gaseous CHF3, name: trifluoromethane
functional: r2SCAN-D4//ωB97X-D3(BJ)
remark: this method's mean absolute error is over its lab check's limit
vertical ionization energy: 13.99 eV

gaseous GeH(CF3), name: hydrido(trifluoromethyl)germanium
functional: r2SCAN-D4//ωB97X-D3(BJ)
remark: not checked against measurements
vertical ionization energy: 9.79 eV
adiabatic ionization energy (AIE): 9.25 eV
EA (vertical): 1.76 eV
adiabatic electron affinity (AEA): 1.90 eV
vertical detachment energy of the anion: 1.96 eV

gaseous Pt(acac)2, name: bis(acetylacetonato)platinum
functional: ωB97M-V//ωB97X-D3(BJ)
remark: not checked against measurements
vertical ionization energy: 7.69 eV
adiabatic ionization energy (AIE): 7.47 eV
adiabatic electron affinity (AEA): 0.02 eV
vertical detachment energy of the anion: 0.25 eV

gaseous WI3, name: tungsten triiodide
functional: PBE0-D3(BJ)//ωB97X-D3(BJ)
remark: not checked against measurements
vertical ionization energy: 7.65 eV
adiabatic electron affinity (AEA): 2.33 eV